Formula & Space group & Case & Functional & Remark & Result \\
\hline
aluminium (Al) & Fm$\bar{3}$m & vacancy-mediated jump of one Ge solute atom into an adjacent vacant Al site, 2.83 Å jump with fractional vector 0, 0.5, 0.5 & r2SCAN + a wind-force scattering model & this method missed its lab check & electromigration wind-force coefficient K, Z*$_{wind}$ × ρ, with j parallel to the jump vector (negative = force in the direction of electron flow) -292 micro-ohm cm \\
Ir & Fm-3m & jump of one solute Pd atom into a neighboring Ir vacancy, 2.72 Å jump with fractional vector 0, 0.5, 0.5 & LAK + a wind-force scattering model & the same calculation in r2SCAN missed its lab check; the calculated sign isn't robust; its sign is often wrong in transition metals & electromigration wind-force coefficient K, Z*$_{wind}$ × ρ, with j parallel to the jump vector (negative = force in the direction of electron flow) -7 micro-ohm cm \\
elemental tantalum (Ta) & Im$\bar{3}$m & vacancy-mediated jump of one Sb solute atom into an adjacent vacant Ta site, 2.86 Å jump with fractional vector 0.5, 0.5, 0.5 & PBEsol + a wind-force scattering model & the same calculation in r2SCAN missed its lab check; its sign is often wrong in transition metals & electromigration wind-force coefficient K, Z*$_{wind}$ × ρ, with j parallel to the jump vector (negative = force in the direction of electron flow) 113 micro-ohm cm \\
elemental ruthenium (Ru) & P6$_{3}$/mmc & vacancy-mediated jump of one W solute atom into an adjacent vacant Ru site, 2.64 Å jump with fractional vector 0.33, 0.67, 0.5 & RPBE + a wind-force scattering model & the same calculation in r2SCAN missed its lab check; its sign is often wrong in transition metals & electromigration wind-force coefficient K, Z*$_{wind}$ × ρ, with j parallel to the jump vector (negative = force in the direction of electron flow) 147 micro-ohm cm \\
wolfram (W) & Im$\bar{3}$m & vacancy-mediated jump of one Nb solute atom into an adjacent vacant W site, 2.74 Å jump with fractional vector 0.5, 0.5, 0.5 & r2SCAN + a wind-force scattering model & this method missed its lab check; the calculated sign isn't robust; its sign is often wrong in transition metals & electromigration wind-force coefficient K, Z*$_{wind}$ × ρ, with j parallel to the jump vector (negative = force in the direction of electron flow) 27 micro-ohm cm \\
metallic rhodium (Rh) & Fm$\bar{3}$m & vacancy-mediated jump of one In solute atom into an adjacent vacant Rh site, 2.69 Å jump with fractional vector 0, 0.5, 0.5 & PBEsol + a wind-force scattering model & the same calculation in r2SCAN missed its lab check; its sign is often wrong in transition metals & electromigration wind-force coefficient K, Z*$_{wind}$ × ρ, with j parallel to the jump vector (negative = force in the direction of electron flow) 46 micro-ohm cm \\
Al$_{8}$Mo$_{3}$ & C2/m & migration of a lattice Al atom into a neighboring V_Al site, 2.71 Å jump with fractional vector 0.26, 0, -0.08, from the 4i Al site whose nearest neighbor is Al at 2.68 Å to an equivalent one, cell with β = 101° & r2SCAN + a wind-force scattering model & this method missed its lab check; the scattering model may not suit this case; may be far off, as the crystal has few carriers; its sign is often wrong in transition metals & electromigration wind-force coefficient K, Z*$_{wind}$ × ρ, with j parallel to the jump vector (negative = force in the direction of electron flow) 4271 micro-ohm cm \\
copper (Cu) & Fm$\bar{3}$m & migration of a lattice Cu atom into a neighboring V_Cu site, 2.53 Å jump with fractional vector 0, 0.5, 0.5 & RPBE + a wind-force scattering model & the same calculation in r2SCAN missed its lab check & electromigration wind-force coefficient K, Z*$_{wind}$ × ρ, with j parallel to the jump vector (negative = force in the direction of electron flow) -54 micro-ohm cm \\
ZrAl & Cmcm & jump of one host Zr atom into a neighboring Zr vacancy, 3.36 Å jump with fractional vector 0.5, -0.18, 0.5 & PBEsol + a wind-force scattering model & the same calculation in r2SCAN missed its lab check; its sign is often wrong in transition metals & electromigration wind-force coefficient K, Z*$_{wind}$ × ρ, with j parallel to the jump vector (negative = force in the direction of electron flow) 201 micro-ohm cm \\
AlMo$_{3}$ & Pm$\bar{3}$n & migration of a lattice Al atom into a neighboring V_Al site, 4.28 Å jump with fractional vector 0.5, 0.5, 0.5 & RPBE + a wind-force scattering model & the same calculation in r2SCAN missed its lab check; the scattering model may not suit this case; its sign is often wrong in transition metals & electromigration wind-force coefficient K, Z*$_{wind}$ × ρ, with j parallel to the jump vector (negative = force in the direction of electron flow) 145 micro-ohm cm \\
Au & Fm-3m & jump of one solute Nb atom into a neighboring Au vacancy, 2.92 Å jump with fractional vector 0, 0.5, 0.5 & PBEsol + a wind-force scattering model & the same calculation in r2SCAN missed its lab check; not relaxed in its magnetic state; may depend on the cell's size & electromigration wind-force coefficient K, Z*$_{wind}$ × ρ, with j parallel to the jump vector (negative = force in the direction of electron flow) -763 micro-ohm cm \\
Al4Ca & I4/mmm & jump of one host Al atom into a neighboring Al vacancy, 2.65 Å jump with fractional vector 0, 0.5, 0.14, from the 4d Al site to the 4e Al site & PBEsol + a wind-force scattering model & the same calculation in r2SCAN missed its lab check; the scattering model may not suit this case & electromigration wind-force coefficient K, Z*$_{wind}$ × ρ, with j parallel to the jump vector (negative = force in the direction of electron flow) -88 micro-ohm cm \\
AlCu & C2/m & migration of a lattice Cu atom into a neighboring V_Cu site, 2.54 Å jump with fractional vector 0.26, 0, 0.24, from the 2a Cu site to the 4i Cu site whose nearest neighbor is Al at 2.38 Å, cell with β = 125° & PBEsol + a wind-force scattering model & the same calculation in r2SCAN missed its lab check & electromigration wind-force coefficient K, Z*$_{wind}$ × ρ, with j parallel to the jump vector (negative = force in the direction of electron flow) -91 micro-ohm cm \\
copper dialuminide (CuAl$_{2}$) & I4/mcm & migration of a lattice Al atom into a neighboring V_Al site, 3.07 Å jump with fractional vector -0.32, 0, -0.5 & r2SCAN + a wind-force scattering model & this method missed its lab check & electromigration wind-force coefficient K, Z*$_{wind}$ × ρ, with j parallel to the jump vector (negative = force in the direction of electron flow) -99 micro-ohm cm; electron-wind coefficient K = Z*$_{wind}$ ρ for current along c (negative for a push along the electron flow) -91 micro-ohm cm; electron-wind coefficient K, wind effective charge times resistivity, for current perpendicular to c (negative for a force along the electron flow) -111 micro-ohm cm \\
titanium disilicide (TiSi$_{2}$) & Cmcm & migration of a lattice Si atom into a neighboring V_Si site, 3.15 Å jump with fractional vector 0, -0.19, 0.5, from the 4c Si site whose nearest neighbor is Si at 2.38 Å to the 4c Si site whose nearest neighbor is Si at 2.51 Å & PBEsol + a wind-force scattering model & the same calculation in r2SCAN missed its lab check; the scattering model may not suit this case; the calculated sign isn't robust; its sign is often wrong in transition metals & electromigration wind-force coefficient K, Z*$_{wind}$ × ρ, with j parallel to the jump vector (negative = force in the direction of electron flow) -12 micro-ohm cm \\
calcium disilicide (CaSi$_{2}$) & R$\bar{3}$m & migration of a lattice Si atom into a neighboring V_Si site, 3.87 Å jump with fractional vector 0, 1, 0, from the 6c Si site whose nearest neighbor is Si at 2.38 Å to an equivalent one & LAK + a wind-force scattering model & the same calculation in r2SCAN missed its lab check; may be far off, as the crystal has few carriers; may depend on the cell's size; the calculated sign isn't robust & electromigration wind-force coefficient K, Z*$_{wind}$ × ρ, with j parallel to the jump vector (negative = force in the direction of electron flow) -290 micro-ohm cm \\
metallic silver (Ag) & Fm$\bar{3}$m & vacancy-mediated jump of one Pt solute atom into an adjacent vacant Ag site, 2.9 Å jump with fractional vector 0, 0.5, 0.5 & LAK + a wind-force scattering model & the same calculation in r2SCAN missed its lab check & electromigration wind-force coefficient K, Z*$_{wind}$ × ρ, with j parallel to the jump vector (negative = force in the direction of electron flow) -243 micro-ohm cm \\
zirconium trialuminide (Al$_{3}$Zr) & I4/mmm & migration of a lattice Zr atom into a neighboring V_Zr site, 4 Å jump with fractional vector 0, -1, 0, D023 structure & RPBE + a wind-force scattering model & the same calculation in r2SCAN missed its lab check; may depend on the cell's size; the crystal distorts easily, so it may depend on the cell; another atom leaves its site on the way; its sign is often wrong in transition metals; the jump passes through an intermediate minimum & electromigration wind-force coefficient K, Z*$_{wind}$ × ρ, with j parallel to the jump vector (negative = force in the direction of electron flow) -342 micro-ohm cm \\
lithium aluminide (LiAl) & Fd$\bar{3}$m & migration of a lattice Al atom into a neighboring V_Al site, 2.75 Å jump with fractional vector -0.25, 0.25, 0.25 & r2SCAN + a wind-force scattering model & this method missed its lab check; may be far off, as the crystal has few carriers & electromigration wind-force coefficient K, Z*$_{wind}$ × ρ, with j parallel to the jump vector (negative = force in the direction of electron flow) -293 micro-ohm cm \\
ditantalum silicide (Ta$_{2}$Si) & I4/mcm & migration of a lattice Ta atom into a neighboring V_Ta site, 2.94 Å jump with fractional vector -0.17, 0.17, 0.5 & LAK + a wind-force scattering model & the same calculation in r2SCAN missed its lab check; the calculated sign isn't robust; its sign is often wrong in transition metals & electromigration wind-force coefficient K, Z*$_{wind}$ × ρ, with j parallel to the jump vector (negative = force in the direction of electron flow) 31 micro-ohm cm \\
Al$_{3}$Pt$_{2}$ & P$\bar{3}$m1 & migration of a lattice Pt atom into a neighboring V_Pt site, 2.98 Å jump with fractional vector 0.33, 0.67, -0.33 & RPBE + a wind-force scattering model & the same calculation in r2SCAN missed its lab check; its sign is often wrong in transition metals & electromigration wind-force coefficient K, Z*$_{wind}$ × ρ, with j parallel to the jump vector (negative = force in the direction of electron flow) -432 micro-ohm cm \\
Re2Al & I4/mmm & jump of one host Re atom into a neighboring Re vacancy, 2.98 Å jump with fractional vector -1, 0, 0 & RPBE + a wind-force scattering model & the same calculation in r2SCAN missed its lab check; its sign is often wrong in transition metals & electromigration wind-force coefficient K, Z*$_{wind}$ × ρ, with j parallel to the jump vector (negative = force in the direction of electron flow) -157 micro-ohm cm \\
trimolybdenum silicide (Mo$_{3}$Si) & Pm$\bar{3}$n & migration of a lattice Si atom into a neighboring V_Si site, 4.23 Å jump with fractional vector 0.5, 0.5, 0.5 & LAK + a wind-force scattering model & the same calculation in r2SCAN missed its lab check; the scattering model may not suit this case; its sign is often wrong in transition metals & electromigration wind-force coefficient K, Z*$_{wind}$ × ρ, with j parallel to the jump vector (negative = force in the direction of electron flow) 112 micro-ohm cm \\
molybdenum (Mo) & Im$\bar{3}$m & vacancy-mediated jump of one V solute atom into an adjacent vacant Mo site, 2.73 Å jump with fractional vector 0.5, 0.5, 0.5 & LAK + a wind-force scattering model & the same calculation in r2SCAN missed its lab check; its sign is often wrong in transition metals & electromigration wind-force coefficient K, Z*$_{wind}$ × ρ, with j parallel to the jump vector (negative = force in the direction of electron flow) 78 micro-ohm cm \\